Task: estimate the optB88-vdW//rev-vdW-DF2 result for HCOOH* → HCOO* + H* on EtCp-precovered Ru(10-15) (1.8 EtCp/nm²) (1.69 nm² cell) (remark: the same calculation in rev-vdW-DF2 missed its lab check on clean surfaces' barriers; any barrier to entering the layer is left out).
Answer: energy of the transition state relative to the gas-phase reactant -0.91 eV

Task: estimate the RPBE//rev-vdW-DF2 result for the elementary step CH3CH2I* → CH3CHI* + H* over Mo(110) in the presence of 1.7 adsorbed PhEt molecules per nm² (1.75 nm² cell, PhEt: ethylbenzene) (remark: the barrier may be far too high, as the path may not begin at the reactant's lowest pose; the layer rearranges into a higher form than its reference, and a lower one may exist; the search may have missed a lower arrangement of the layer; the path may rise further; any barrier to entering the layer is left out; only an estimate, as no saddle converged; further bonds break past the saddle; the top lies below the separated reactants or products).
Answer: energy of the transition state relative to the gas-phase reactant 0.66 eV